Compound  Symmetry  Functional  Remark  Result
PdCm4O7  P-1  r2SCAN  -  n(O 2p) per atom summed over filled states 4.8; occupied O 2p band center relative to the valence band maximum -3.02 eV
ZrPdZn  Cmcm  r2SCAN  -  Vzz at the Zr nucleus 1.60 ×10²¹ V/m²; EFG asymmetry parameter η at the Zr site 0.62; Zr NQCC (absolute value) 6.81 MHz; frequency of the uppermost Zr NQR line 1.92 MHz; Vzz at the Pd nucleus -5.89 ×10²¹ V/m²; EFG asymmetry parameter η at the Pd site 0.41
PrHoSe3  Cmcm  r2SCAN+rVV10  4f levels left out  convex hull distance ΔE_hull 0.0 meV/atom; crystal density 6.77 g/cc
YMgAlGe2  P3m1  r2SCAN  -  Vzz at the Y nucleus -0.04 ×10²¹ V/m²; Vzz at the Mg nucleus 0.32 ×10²¹ V/m²; EFG asymmetry parameter η at the Mg site 0.00; Mg NQCC (absolute value) 1.54 MHz; frequency of the uppermost Mg NQR line 0.462 MHz; Vzz at the Al nucleus -0.53 ×10²¹ V/m²
Mg3Ag3Ga8  Immm  r2SCAN  -  volume-normalised absorption cross-section of a small spherical particle in water over 400–700 nm 8.2 μm²/μm³; volume-normalised absorption cross-section of a small spherical particle in water over 700–1350 nm 2.8 μm²/μm³
Li2Cu2PuS4  C2/m  r2SCAN  -  average Li Bader charge 0.91 e; average Cu Bader charge 0.47 e; average Pu Bader charge 1.85 e; average S Bader charge -1.15 e
PuB6  Pm-3m  r2SCAN  -  nearest-neighbour spacing d(B–B) 1.64 Å; distance between the nearest plutonium and boron atoms 3.02 Å
C10H14CoN4O8  P-1  r2SCAN+rVV10  -  distance between the nearest oxygen and hydrogen atoms 0.97 Å; distance between the nearest carbon and hydrogen atoms 1.08 Å; distance between the nearest carbon and oxygen atoms 1.25 Å; distance between the nearest carbon and nitrogen atoms 1.33 Å; distance between the nearest cobalt and nitrogen atoms 2.07 Å